crystal; system; theory; remark; result
the reaction Al(CH3)2* → Al(CH3)* + CH3* on Al/Ir-terminated IrAl(110); -; harmonic transition-state theory on optB88-vdW//rev-vdW-DF2; the same calculation in rev-vdW-DF2 missed its lab check on barriers; "log10 of the rate constant of the forward reaction in s⁻¹ at 200 °C 10.4; log10 of the rate constant of the forward reaction in s⁻¹ at 300 °C 10.8; log10 of the rate constant of the forward reaction in s⁻¹ at 400 °C 11.1; log10 of the reverse rate coefficient in s⁻¹ per surface site at 300 °C, for unit coverages of the reacting species 6.1"
the reaction cyclo[C(CH3)(SiI3)CHCHCHCH]* → (MeCp)* + SiI3* on Si-terminated PtSi(011) (axes b < a < c); -; harmonic transition-state theory on optB88-vdW//rev-vdW-DF2; the same calculation in rev-vdW-DF2 missed its lab check on barriers; "log10 of the rate constant of the forward reaction in s⁻¹ at 200 °C 4.2; log10 of the rate constant of the forward reaction in s⁻¹ at 300 °C 5.9; log10 of the rate constant of the forward reaction in s⁻¹ at 400 °C 7.2; log10 of the probability of reaction per surface impingement from the gas at 300 °C 0.0"
Ru(CO)2(a) → Ru(CO)(a) + CO(a) on the (110) face of CsCl-prototype RuSi terminated by both Ru and Si; -; harmonic transition-state theory on RPBE//rev-vdW-DF2; -; "log10 of the rate constant of the forward reaction in s⁻¹ at 200 °C 4.8; log10 of the rate constant of the forward reaction in s⁻¹ at 300 °C 6.2; log10 of the rate constant of the forward reaction in s⁻¹ at 400 °C 7.2; log10 of the reverse rate coefficient in s⁻¹ per surface site at 300 °C, for unit coverages of the reacting species 8.3"
MoO2Cl2(ads) → MoOCl2(ads) + O(ads) on the Mo(110) surface; -; harmonic transition-state theory on optB88-vdW//rev-vdW-DF2; "the same calculation in rev-vdW-DF2 missed its lab check on barriers; the saddle has no imaginary mode on a rigid slab; it probably has a faster way to split; further bonds break past the saddle"; "log10 of the rate constant of the forward reaction in s⁻¹ at 200 °C 10.3; log10 of the rate constant of the forward reaction in s⁻¹ at 300 °C 10.8; log10 of the rate constant of the forward reaction in s⁻¹ at 400 °C 11.1; log10 of the reverse rate coefficient in s⁻¹ per surface site at 300 °C, for unit coverages of the reacting species 7.1; log10 of the probability of reaction per surface impingement from the gas at 300 °C 0.0"
reaction Ru(PhEt)(chd)* → Ru(cyclo[CH2CHCHCHCHCH])(PhEt)* + H* on Ru(0001) precovered with 5.0 O per nm²; 1.59 nm² cell, PhEt: ethylbenzene, chd: 1,3-cyclohexadiene; harmonic transition-state theory on RPBE//rev-vdW-DF2; "may be too fast, as any rise to the separated fragments isn't counted; the reactant is unbound in this method, so this means little"; "log10 of the rate constant of the forward reaction in s⁻¹ at 200 °C 3.6; log10 of the rate constant of the forward reaction in s⁻¹ at 300 °C 5.2; log10 of the rate constant of the forward reaction in s⁻¹ at 400 °C 6.4"
CH3NCH2(ads) → CH2NCH2(ads) + H(ads) on Ni-terminated δ-Ni2Si(100) (axes b < a < c); -; harmonic transition-state theory on r2SCAN+rVV10//rev-vdW-DF2; the same calculation in rev-vdW-DF2 missed its lab check on barriers; "log10 of the rate constant of the forward reaction in s⁻¹ at 200 °C 6.4; log10 of the rate constant of the forward reaction in s⁻¹ at 300 °C 7.3; log10 of the rate constant of the forward reaction in s⁻¹ at 400 °C 7.9; log10 of the reverse rate coefficient in s⁻¹ per surface site at 300 °C, for unit coverages of the reacting species 9.8; log10 of the probability of reaction per surface impingement from the gas at 300 °C 0.0"
reaction Rh(acac)(cod)* + O* → Rh(cyclo[CH2CH2CHCHCH2CHCHCH])(acac)* + OH* on Rh(111); acac: acetylacetonate, cod: 1,5-cyclooctadiene; harmonic transition-state theory on optB88-vdW//rev-vdW-DF2; the same calculation in rev-vdW-DF2 missed its lab check on barriers; "log10(kf/s⁻¹) at 200 °C, per site at unit coverages -4.3; log10(kf/s⁻¹) at 300 °C, per site at unit coverages -1.2; log10(kf/s⁻¹) at 400 °C, per site at unit coverages 0.9; log10 of the reverse rate coefficient in s⁻¹ per surface site at 300 °C, for unit coverages of the reacting species -1.1"
MoOCl* → MoO* + Cl* on the Si-terminated tetragonal MoSi2(112) surface; -; harmonic transition-state theory on RPBE//rev-vdW-DF2; -; "log10 of the rate constant of the forward reaction in s⁻¹ at 200 °C 4.8; log10 of the rate constant of the forward reaction in s⁻¹ at 300 °C 6.1; log10 of the rate constant of the forward reaction in s⁻¹ at 400 °C 7.1; log10 of the reverse rate coefficient in s⁻¹ per surface site at 300 °C, for unit coverages of the reacting species 6.4"
the reaction C2H4* → CH2CH* + H* on Sc/Si-terminated ScSi(010) (axes c < a < b); -; harmonic transition-state theory on RPBE//rev-vdW-DF2; -; "log10 of the rate constant of the forward reaction in s⁻¹ at 200 °C 4.0; log10 of the rate constant of the forward reaction in s⁻¹ at 300 °C 5.6; log10 of the rate constant of the forward reaction in s⁻¹ at 400 °C 6.7; log10 of the reverse rate coefficient in s⁻¹ per surface site at 300 °C, for unit coverages of the reacting species 5.4; log10 of the probability of reaction per surface impingement from the gas at 300 °C -7.5"
formation of Mo(HBr)(NH2)Br* from Mo(NH3)Br2* on the Mo/N-terminated (001) surface of β-Mo2N; -; harmonic transition-state theory on RPBE//rev-vdW-DF2; -; "log10 of the rate constant of the forward reaction in s⁻¹ at 200 °C -5.1; log10 of the rate constant of the forward reaction in s⁻¹ at 300 °C -2.0; log10 of the rate constant of the forward reaction in s⁻¹ at 400 °C 0.2; log10 kr (s⁻¹) for the reverse reaction at 300 °C 9.2"
the reaction Al(CH3)3Cl* + RuCl(CO)3* → Ru(CH3)Cl(CO)3* + Al(CH3)2Cl* on Al-terminated RuAl(100); -; harmonic transition-state theory on r2SCAN+rVV10//rev-vdW-DF2; "the same calculation in rev-vdW-DF2 missed its lab check on barriers; an adsorbate has partly split"; "log10(kf/s⁻¹) at 200 °C, per site at unit coverages -0.8; log10(kf/s⁻¹) at 300 °C, per site at unit coverages 1.7; log10(kf/s⁻¹) at 400 °C, per site at unit coverages 3.5"
CH2CHC(O)CHCHCHC* + O* → CH2CHC(O)CHCCHC* + OH* step on the (111) surface of Ni; -; harmonic transition-state theory on RPBE//rev-vdW-DF2; close to its periodic image, so may depend on the cell's size; "log10(kf/s⁻¹) at 200 °C, per site at unit coverages -1.7; log10(kf/s⁻¹) at 300 °C, per site at unit coverages 0.9; log10(kf/s⁻¹) at 400 °C, per site at unit coverages 2.8"